Simulation summary

amorphous HfO2 sandwiched between two Pt(111) electrodes, Pt atom (bonded to 1 N at 1.96 Å, 7 Pt at 2.71 to 2.83 Å and 1 Hf at 3.50 Å; bonded to the added N; in the electrode's outer plane) at interstitial N (0.9 Å outside the electrode's outer plane) in a stack; r²SCAN ΔSCF (remark: atoms' shifts narrowly missed their lab check; one small model of the interface; the stack has a lower, rebuilt form); core-level Pt 4f binding-energy shift (relative to the mean line inside the electrode without the defect) 0.52 eV